DFT results

* zirconium nitride (space group Fm-3m), under uniaxial tension along [111], all other stress components relaxed: DFT-r2SCAN (remark: past the first instability in r2SCAN) length of the most stretched Zr–N bond at 35% tensile strain 2.532 Å, length of the most stretched Zr–N bond at 37.5% tensile strain 2.556 Å, length of the most stretched Zr–N bond at 40% tensile strain 2.581 Å, length of the most stretched Zr–N bond at 42.5% tensile strain 2.603 Å, length of the most stretched Zr–N bond at 45% tensile strain 2.627 Å, length of the most stretched Zr–N bond at 47.5% tensile strain 2.648 Å